SrCaZr2N4 (P4mm)
functional: PBEsol
formation enthalpy: -1.4 eV/atom

Fe₂RuIrSr₂Ge₄ (No. 21)
functional: r2SCAN
remark: doubtful
atomic volume: 19 Å³ per atom

Y4Se3S3 (Pmc21)
functional: HISS
calculated band gap: 1.8 eV

Al₂B₃N₅ (No. 119), 8 GPa
functional: AM05
calculated band gap: 2.3 eV

Mo-Rh compound MoRh (No. 11)
functional: HSE06
calculated band gap: 0.0 eV
observed: MoRh (phase not stated): band gap = 0 eV (a metal, no gap)

ordered W₀.₇₅Mo₀.₂₅ (No. 40)
functional: r2SCAN
atomic volume: 16 Å³ per atom

lanthanum niobium sulfide LaNbS₄ (No. 15)
functional: mTASK
conduction-band effective mass: 0.50 mₑ

Rb2PdO2 (Cmc21)
functional: r2SCAN+D3(BJ)-ATM
conduction-band effective mass: 2.30 mₑ